Simulation summary

## unimolecular decomposition GaF<sub>3</sub>(CO)⁻ → F⁻ + GaF<sub>2</sub>(CO) in vacuum
ωB97M-V//ωB97X-D3(BJ) results
remark: not checked against measurements
fragmentation energy at 0 K: 3.74 eV

## B<sub>2</sub>H<sub>6</sub>/m-HfO<sub>2</sub>(-111), hydroxylated (terminal OH: 2.3 nm⁻², bridging OH: 2.3 nm⁻², H<sub>2</sub>O: 2.3 nm⁻²), coverage 0.76 × 10¹⁴ cm⁻², molecular state
r2SCAN+rVV10 results
shortest H-Hf bond length between adsorbate and surface: 2.42 Å
largest adsorption-induced change in B-H bond length: 0.016 Å

## CH<sub>3</sub>C(CH<sub>2</sub>)(CH<sub>3</sub>)N adspecies on the Si termination of Mo<sub>5</sub>Si<sub>3</sub>(110)
rev-vdW-DF2 results
Bader charge on the adsorbate (net): -1.72 e
adsorption-induced work function change at a coverage of one adsorbate per 1.01 nm²: -0.57 eV
highest unscaled harmonic adsorbate frequency ω<sub>max</sub>: 3009 1/cm

## amorphous SiO<sub>2</sub> with 4.1 OH per 100 Å² of surface, reaction O-H* + MoF6 → O-MoF5* + HF at a full inhibitor layer of acetic acid (bound by AcOH + OH* → C2H3O2* + H2O; 3.4 per nm²), less one molecule per cell,, slab cell with a surface area of 1.45 nm²
r2SCAN+rVV10 results
remark: one patch of a glass that a learned potential made; the slab has a lower form
d(H–F) of the reacting pair at the TS: 1.07 Å
d(Mo–O) of the reacting pair at the TS: 2.04 Å
d(O–H) of the reacting pair at the TS: 1.30 Å
d(Mo–F) of the reacting pair at the TS: 2.16 Å

## a shorted capacitor of tetragonal (P4mm) BaTiO3 (001) between O-ended RuO2(110) electrodes, 11 cation planes thick, ending in TiO2, rutile RuO2 strained to fit the film, abrupt single-domain model
LDA on r2SCAN+rVV10 geometries results
remark: the same calculation in HSE06 missed its lab check; sensitive to spin
n-type SBH (polarization away from the interface): 0.72 eV
E<sub>C</sub> − E<sub>F</sub> at the interface that the polarisation points towards: 0.68 eV
Schottky barrier for holes Φ<sub>Bp</sub> (P away from the contact): 1.01 eV
Schottky barrier for holes Φ<sub>Bp</sub> (P toward the contact): 1.05 eV

## SnO<sub>2</sub> (tetragonal, P42/mnm) with 1.56% H occupancy of the O site (8.6×10²⁰ cm⁻³), neutral dopants in a periodic supercell, undoped r2SCAN lattice parameters, without SOC
TASK on r2SCAN geometries results
remark: not checked against measurements
cell volume times rms matrix element of the dopant potential between conduction states separated by 0.66 Å⁻¹ and lying 1.28 eV from the band edge: 200 eV Å³

## polar orthorhombic (Pca21) HfO2 with Y on 6.25% of the cation sites, Si on 3.12% of the cation sites and compensating vacancies on 1.56% of the O sites, stress-free, one quasi-random Hf29Y2SiO63 cell, uniform polarization reversal with oxygen crossing the cation planes, through Pbcm
HSE06 on r2SCAN+rVV10 geometries results
remark: not checked against measurements
energy barrier to polarisation reversal, ΔE<sub>b</sub>: 179.6 meV per formula unit

## Hf-substituted R3m InGaZnO<sub>4</sub> (Zn-site fraction 6.25%, dopant density 7.7×10²⁰ cm⁻³), crystal with separate Ga and Zn layers, neutral dopants in a periodic supercell, undoped r2SCAN lattice parameters, without SOC
DFT (r2SCAN) results
remark: not checked against measurements
free-electron count per dopant: 2

## the gas-phase dissociative electron attachment e⁻ + TaO → Ta + O⁻
B2GP-PLYP-D3(BJ)//ωB97X-D3(BJ) results
remark: not checked against measurements; includes a large, rough spin-orbit shift; an atom's spin-orbit lowering may be too small
thermochemical onset at 0 K: 6.68 eV

## XeF<sub>2</sub> on an a-Si<sub>3</sub>N<sub>4</sub> slab with 4.3 NH<sub>2</sub> and 4.3 NH per nm², coverage 0.86 × 10¹⁴ cm⁻², molecular state
ωB97M-V//r2SCAN+rVV10 results
remark: not checked against measurements; one small patch, and a learned potential made the glass; the surface is metastable, as it has a lower form; at best metastable, as a reacted form is lower in r2SCAN+rVV10
adsorption energy E<sub>ads</sub> (negative = exothermic): -0.52 eV

## c-elemental silicon, H<sub>i</sub>-Fe<sub>i</sub> associate, charge +1, spin 1, about Cs symmetry, nucleus: Si with 4 Si at 2.36 to 2.37 Å, 3.04 Å from the atom with the most spin
hybrid DFT (HSE06) results
remark: the isotropic part lacks core polarization
isotropic HFCC of ²⁹Si: -10.4 MHz
anisotropic ²⁹Si hyperfine constant b (A∥ = a + 2b): -1.07 MHz

## solid C8H12O8Si (SMILES CC(=O)O[Si](OC(C)=O)(OC(C)=O)OC(C)=O), molecular solid, P-421c, 2 f.u. per primitive cell
rev-vdW-DF2 results
remark: this method missed its lab check on differences between like compounds; this functional's sublimation energies depend on the pseudopotentials
energy of sublimation in the static-lattice approximation: 130.6 kJ mol⁻¹
solid-to-gas enthalpy change at 298 K: 125.4 kJ mol⁻¹
E(unrelaxed isolated molecule) − E(crystal per molecule): 137.9 kJ mol⁻¹
molecular relaxation energy (gas-phase minimum minus isolated molecule at its crystal geometry): -7.3 kJ mol⁻¹

## α-aluminium oxide (space group R-3c, No. 167), Nb<sub>Al</sub>, ground-state structure at each charge state q
DFT (r2SCAN) results
remark: not checked against measurements
defect relaxation volume for q = 0: 10.7 Å^3

## rock-salt magnesia, V<sub>Mg</sub>, charge +2, spin 2, about D4h symmetry, nucleus: Mg with 6 O at 2.06 to 2.13 Å, 2.13 Å from the atom with the most spin, mean of 4 alike
hybrid DFT (HSE06) results
remark: HSE06, which gave the structure, may spread the hole too far; the isotropic part lacks core polarization
smallest-magnitude principal value of the ²⁵Mg hyperfine tensor: 0.85 MHz
²⁵Mg principal hyperfine coupling constant of intermediate magnitude: 0.93 MHz
magnesium-25 hyperfine interaction along the principal axis of strongest coupling: 1.07 MHz

## In-Zn-O in the amorphous phase (In:Zn at. ratio 1:2), O atom (bonded to 1 In and 3 Zn; 3.46 Å from the defect) at interstitial H (charge +1; as a hydroxyl; nearest metals Zn at 2.5 Å, Zn at 2.6 Å, In at 2.6 Å, In at 2.6 Å and Zn at 2.8 Å)
HSE06 on r2SCAN geometries results
remark: such values missed their lab check; a learned potential made the glass
nuclear quadrupole coupling constant C_Q of ¹⁷O: 1.91 MHz

## Ir(111), with a quarter layer of O in fcc hollows (2×2), C atom (bonded to O and 2 C, and to O of the surface) of intact adsorbed hexafluoroacetylacetone (enol), coverage 0.98 per nm²
PBEsol ΔSCF on r2SCAN+rVV10 geometries results
remark: its lab check passed, but had no case like this; a bond of the surface opens
C 1s XPS peak position on a Fermi-referenced binding-energy scale calibrated with one measured line: 287.53 eV